{"formula": "hexagonal NiSb", "xc": "DFT (PBE)", "density of states within about 0.2 eV of the Fermi level [states/eV per atom]": 0.542, "mean Fermi velocity [10⁵ m/s]": 5.985, "Drude plasma energy (mean over directions) [eV]": 6.204, "Drude plasma energy (in the basal plane) [eV]": 6.373, "Drude plasma energy (along c) [eV]": 5.853, "resistivity times mean free path, ρλ (mean over directions) [10⁻¹⁶ Ω m²]": 9.872}
{"formula": "PdNi", "sg": "P-6m2", "xc": "DFT (PBE)", "density of states within about 0.2 eV of the Fermi level [states/eV per atom]": 2.019, "mean Fermi velocity [10⁵ m/s]": 1.964, "spin polarisation near the Fermi level [%]": -83.48, "largest spin moment on one atom [μB]": 0.891}
{"formula": "tetragonal intermetallic NbRu", "sg": "P4/mmm, tetragonal", "xc": "DFT (PBE)", "density of states within about 0.2 eV of the Fermi level [states/eV per atom]": 1.162, "mean Fermi velocity [10⁵ m/s]": 4.653}
{"formula": "trigonal NbMoSe3Te", "sg": "P3m1, trigonal", "case": "(0001) biaxial strain, ε = +1%", "xc": "rev-vdW-DF2", "density of states within about 0.2 eV of the Fermi level [states/eV per atom]": 0.602, "energy relative to the unstrained cell [meV/atom]": 2.071, "mean in-plane stress, positive in tension [GPa]": 1.706}
{"formula": "trigonal intermetallic Co2Pd", "sg": "P-3m1, trigonal", "case": "under uniaxial strain of +1.5% in the [0001] direction", "xc": "DFT (PBEsol)", "density of states within about 0.2 eV of the Fermi level [states/eV per atom]": 0.887, "mean Fermi velocity [10⁵ m/s]": 3.656, "spin polarisation near the Fermi level [%]": -61.04, "largest spin moment on one atom [μB]": 1.790}
{"formula": "hexagonal SnSSe", "sg": "P-6m2, hexagonal", "xc": "rev-vdW-DF2", "density of states within about 0.2 eV of the Fermi level [states/eV per atom]": 0.462}
{"formula": "tetragonal BaMoO2S", "sg": "P4/mmm, tetragonal", "case": "using the SrMoO2S cell parameters", "xc": "DFT (PBEsol)", "density of states within about 0.2 eV of the Fermi level [states/eV per atom]": 0.478}
{"formula": "orthorhombic intermetallic Ni2PtPd", "sg": "Pmmm, orthorhombic", "xc": "DFT (PBEsol)", "density of states within about 0.2 eV of the Fermi level [states/eV per atom]": 1.559, "spin polarisation near the Fermi level [%]": -65.07, "largest spin moment on one atom [μB]": 0.790}
{"formula": "trigonal HfTiNb2C2N2", "sg": "P3m1, trigonal", "case": "under uniaxial strain of +2% in the [11-20] direction", "xc": "AM05", "density of states within about 0.2 eV of the Fermi level [states/eV per atom]": 0.218, "energy relative to the unstrained cell [meV/atom]": 6.095, "uniaxial stress, positive in tension [GPa]": 9.150}
{"formula": "monoclinic intermetallic PdCu5Sn2", "sg": "Pm, monoclinic", "xc": "DFT (r2SCAN)", "density of states within about 0.2 eV of the Fermi level [states/eV per atom]": 0.291}
{"formula": "hexagonal intermetallic MnFe3", "sg": "P-6m2, hexagonal", "xc": "WC", "density of states within about 0.2 eV of the Fermi level [states/eV per atom]": 1.149}
{"formula": "tin molybdenum selenide (SnMoSe4)", "case": "2D sheet", "xc": "DFT (PBEsol)", "density of states within about 0.2 eV of the Fermi level [states/eV per atom]": 0.362}
{"formula": "orthorhombic titanium tantalum vanadium silicide (Ti2TaVSi4)", "sg": "Pmm2, orthorhombic", "case": "(001) biaxial strain, ε = +1.5%", "xc": "DFT (r2SCAN)", "density of states within about 0.2 eV of the Fermi level [states/eV per atom]": 0.436}
{"formula": "trigonal Co7GeSi", "sg": "P3m1, trigonal", "xc": "DFT (PBE)", "density of states within about 0.2 eV of the Fermi level [states/eV per atom]": 1.121, "spin polarisation near the Fermi level [%]": -59.29, "largest spin moment on one atom [μB]": 1.550}
{"formula": "tetragonal intermetallic HfZn2Al", "sg": "P4/mmm, tetragonal", "xc": "DFT (PBEsol)", "density of states within about 0.2 eV of the Fermi level [states/eV per atom]": 0.298, "mean Fermi velocity [10⁵ m/s]": 6.863, "shear modulus (Hill average) [GPa]": 76.15, "Young's modulus (Hill average) [GPa]": 187.4, "elastic constant C11 [GPa]": 200.2, "elastic constant C12 [GPa]": 74.26}
{"formula": "hexagonal lanthanum boride (LaB2)", "sg": "P6/mmm, hexagonal", "xc": "DFT (PBE)", "density of states within about 0.2 eV of the Fermi level [states/eV per atom]": 0.562, "mean Fermi velocity [10⁵ m/s]": 5.335}
{"formula": "tetragonal hafnium ruthenium chromium nitride (HfRuCrN3)", "sg": "I4mm, tetragonal", "xc": "DFT (PBEsol)", "density of states within about 0.2 eV of the Fermi level [states/eV per atom]": 0.439, "spin polarisation near the Fermi level [%]": 58.63, "largest spin moment on one atom [μB]": 2.565}
{"formula": "bcc Nb", "xc": "vdW-DF-cx", "density of states within about 0.2 eV of the Fermi level [states/eV per atom]": 1.484, "mean Fermi velocity [10⁵ m/s]": 5.720}
{"formula": "Pd3NiGe2Si2", "sg": "Pm", "xc": "DFT (PBE)", "density of states within about 0.2 eV of the Fermi level [states/eV per atom]": 0.319}
{"formula": "trigonal intermetallic CoAg2Al5", "sg": "P-3m1, trigonal", "case": "+1.6% axial strain along [0001] at fixed cross-section", "xc": "DFT (PBE)", "density of states within about 0.2 eV of the Fermi level [states/eV per atom]": 0.438, "spin polarisation near the Fermi level [%]": -3.62, "largest spin moment on one atom [μB]": 0.678, "energy relative to the unstrained cell [meV/atom]": 1.969, "uniaxial stress, positive in tension [GPa]": 2.437}
{"formula": "HgSnF6", "sg": "P4/mmm", "xc": "DFT (LDA)", "density of states within about 0.2 eV of the Fermi level [states/eV per atom]": 0.107}
{"formula": "hexagonal titanium molybdenum nitride (TiMoN2)", "sg": "P-6m2, hexagonal", "xc": "optB88-vdW", "density of states within about 0.2 eV of the Fermi level [states/eV per atom]": 0.342, "mean Fermi velocity [10⁵ m/s]": 2.067}
{"formula": "2H-Au", "xc": "DFT (LDA)", "remark": "doubtful", "density of states within about 0.2 eV of the Fermi level [states/eV per atom]": 0.306}
{"formula": "tetragonal intermetallic MnFe2Ni", "sg": "P4/mmm, tetragonal", "case": "+2% axial strain along [001] at fixed cross-section", "xc": "DFT (LDA)", "remark": "doubtful", "density of states within about 0.2 eV of the Fermi level [states/eV per atom]": 1.304, "mean Fermi velocity [10⁵ m/s]": 2.826, "spin polarisation near the Fermi level [%]": -2.01, "largest spin moment on one atom [μB]": 1.342, "energy relative to the unstrained cell [meV/atom]": 4.371, "uniaxial stress, positive in tension [GPa]": 6.877}